## P on Si's site with added H near the interface of HfO2 on Si(001), 8.5 Å into the Si from interface 1, the upper (001) face of Si against HfO2
r2SCAN results
remark: one site in one model; shallow levels aren't counted; the passivant doesn't stay bonded at the defect
stable charge with the Fermi level at the VBM of Si: 2 e
stable charge with the Fermi level at the CBM of Si: 0.00 e

## near-interface O vacancy in HfSiO4/Si(001), 5.6 Å into the amorphous HfSiO4 from interface 1, the upper (001) face of Si against HfSiO4, at a site bonded to 1 Hf + 1 Si
HISS results
remark: one site in one model; shallow levels aren't counted; a lower structure may be missing
stable charge with the Fermi level at the VBM of Si: 2 e
stable charge with the Fermi level at the CBM of Si: 0.00 e

## N vacancy with added Cl near the Si2N2O/Si(001) interface, 0.2 Å into the Si from interface 1
HSE06 results
remark: one site in one model; shallow levels aren't counted
stable charge with the Fermi level at the VBM of Si: 2 e
stable charge with the Fermi level at the CBM of Si: 0.00 e

## P on Si's site with added H near the interface of Si3N4 on Si(001), 9.3 Å into the Si from interface 1
TASK results
remark: one site in one model; shallow levels aren't counted; the passivant doesn't stay bonded at the defect; its depth differs with its charge
stable charge with the Fermi level at the VBM of Si: 1 e
stable charge with the Fermi level at the CBM of Si: 0.00 e

## substitutional C on the Si sublattice with added H, close to the interface of SiO2 on Si(001) (model 3), 3.6 Å into the Si from interface 1
HISS results
remark: one site in one model; shallow levels aren't counted
stable charge with the Fermi level at the VBM of Si: 1 e
stable charge with the Fermi level at the CBM of Si: -1 e

## Pt_Si + H near the Si4O5N2/Si(001) interface, 3.4 Å into the Si from interface 1
r2SCAN results
remark: one site in one model; shallow levels aren't counted
stable charge with the Fermi level at the VBM of Si: 1 e
stable charge with the Fermi level at the CBM of Si: -1 e